Simulation summary

PET-MAD-S 1.6 (machine-learned potential) gives monoclinic HLaS2 (space group P2_1/m) ([100] axis strained by -3%, remaining dimensions unchanged) an E(ε) − E(0) of 5.107 meV per atom and a uniaxial tensile stress (negative in compression) of -2.504 GPa.